Calculated properties

| crystal | space group | system | functional | remark | log₁₀ D*_F (800 K, perfect crystal, MD with DFT-corrected potential, value or upper limit) [cm²/s] | log₁₀ σ_F (ionic, 800 K, perfect crystal, value or upper limit) [log₁₀ of S/cm] |
|---|---|---|---|---|---|---|
| Ca3TaF11 | P-1 | element: F, temperature: 800, vacancies: 0 | PET-MAD corrected by r2SCAN+rVV10, by classical dynamics | an upper limit | -7.08 | -1.98 |
| Li2NbF6 | P-31m | - | PET-OMat corrected by r2SCAN, by classical dynamics | an upper limit | -8.44 | -3.31 |